formula, symmetry, case, method, remark, result
hafnium zinc nitride Hf2ZnN, P6_3/mmc, pressurized to 3 GPa, r²SCAN, without LO-TO splitting, highest-frequency Γ mode without LO–TO splitting 554 cm^-1
Ti2W, I4/mmm, +1.5% biaxial strain in the (001) plane, vdW-DF2, -, D(E) averaged from about 0.2 eV below to about 0.2 eV above E_F 1.951 states/eV per atom; Fermi-surface average of v_F 2.378 10⁵ m/s; strain energy 3.654 meV atom⁻¹; average of the two in-plane principal stresses (tension taken as positive) 1.988 GPa
B3 ZnO, -, -2.4% strain applied along the [001] axis, PBEsol0, -, min. optical phonon freq. at Γ (imag. as negative) 397.9 cm^-1
intermetallic SrAg2Al3, P6/mmm, -, HSE06, -, min. optical phonon freq. at Γ (imag. as negative) 96.32 cm^-1
AgNi, Pm-3m, -, r²SCAN+SOC, -, net magnetization 0.2 μB per atom
intermetallic WNbMo4, P-3m1, -, PBEsol, -, Voigt–Reuss–Hill shear modulus 118.1 GPa; VRH Young's modulus 309.1 GPa; stiffness matrix element C11 418.6 GPa; stiffness matrix element C12 187.1 GPa; stiffness matrix element C13 203.9 GPa; stiffness matrix element C33 402.9 GPa
intermetallic Zr2PtAl3, P3m1, cell parameters taken from Ti2PtAl3, r²SCAN, -, D(E) averaged from about 0.2 eV below to about 0.2 eV above E_F 0.711 states/eV per atom
intermetallic Rh2Cu3, R-3m, "+1.5% biaxial strain parallel to (0001), zero out-of-plane strain", r²SCAN, -, D(E) averaged from about 0.2 eV below to about 0.2 eV above E_F 0.887 states/eV per atom; strain energy 8.392 meV atom⁻¹; average of the two in-plane principal stresses (tension taken as positive) 6.670 GPa
intermetallic TiV2Ga3, Cmmm, -1.2% strain applied along the [010] axis, PBEsol, -, D(E) averaged from about 0.2 eV below to about 0.2 eV above E_F 0.525 states/eV per atom; strain energy 0.642 meV atom⁻¹; uniaxial stress (tension positive) -1.121 GPa
intermetallic VRu3, Pmm2, -, PBEsol, -, calculated bandgap energy 0.0 eV
sodium rhodium telluride NaRhTe2, P-3m1, -, PBEsol, -, average volume per atom 25 Å³ per atom
TiAs2O6Br2, P-3, -, r²SCAN+D3(BJ), -, Voigt–Reuss–Hill shear modulus 34.73 GPa; VRH Young's modulus 86.73 GPa; stiffness matrix element C11 135.1 GPa; stiffness matrix element C12 39.84 GPa; stiffness matrix element C13 40.48 GPa; stiffness matrix element C33 55.72 GPa